Calculated properties

formula	symmetry	case	functional	remark	quadrupole coupling eQVzz/h of ⁸⁷Sr [MHz]	net spin on the atom (in its Voronoi cell) [electrons]
tetragonal SrTiO3	I4/mcm	vacancy of Sr, charge -1, spin 1/2, about C1 symmetry, nucleus: Sr with 12 O at 2.63 to 2.88 Å, 2.78 Å from the atom with the most spin	PBEsol on HSE06 geometries	this charge is never the stable one; some of the distortion may be the host's own	5.20	-0.003